{"formula": "(101) surface of α-cristobalite SiO₂ with 4.9 Q³ silanols/nm²", "case": "band of the antisymmetric C-H stretch of CH2 bonded to C and N (one mode per cell) at the reacting site after the step O-H* + Hf(NEt2)4 → O-Hf(NEt2)3* + HNEt2, 1.6 nm² surface cell", "xc": "r2SCAN+rVV10", "remark": "such values missed their lab check in r2SCAN+rVV10; the product may have lower forms", "harmonic frequency ω [1/cm]": 3041, "Morse estimate of the anharmonic vibrational wave number [1/cm]": 2910, "ω_harm (D in place of H) [1/cm]": 2250}